Computed values

compound, space group, system, functional, remark, result
ordered RbO2I0.75Cl0.25, "Imm2, no. 44", -, HSE06, -, computed electronic band gap 2.0 eV
SrLa5In4, "P4/mmm, no. 123", -, optPBE-vdW, doubtful: it includes the strain energy of another functional's geometry, ΔE_f -0.4 eV per atom
hawleyite (cadmium sulphide), -, "vanadium incorporated on the Cd sublattice, 1 in 16", r²SCAN, -, a-axis lattice constant 5.872 Å; mean distance between the dopant and its 4 nearest neighbours 2.389 Å; relative change in volume per atom -0.816 %
Ag2PbTe3, Cm, -, PBEsol, -, a-axis lattice constant 7.844 Å; b-axis length 13.69 Å; cell length c 4.631 Å; ρ 6.679 g/cm³; average nearest-neighbor distance 2.751 Å; average nearest-neighbor distance around Ag (CN = 4) 2.727 Å
NbSn2S3Se3, "P3m1, no. 156", "Te incorporated on the Se sublattice (Te_{Se}) (site 1 of 3), 1 in 12", rVV10, -, average DOS within approximately ±0.4 eV of the Fermi level 0.291 states/eV per atom
LiNi2P2, "I4/mmm, no. 139", "Al incorporated on the Li sublattice (Al_{Li}), 1 in 5", HSE06, -, average DOS within approximately ±0.4 eV of the Fermi level 0.341 states/eV per atom
RaIn2P2, "P63/mmc, no. 194", "Cd incorporated on the In sublattice (Cd_{In}), 1 in 12", HSE06, -, computed max. energy gap near E_F 0.239 eV; computed energy gap between occupied and unoccupied states 0.000 eV
TaTi2Fe, "Ama2, no. 40", -, PBEsol, -, volume 15 Å3/atom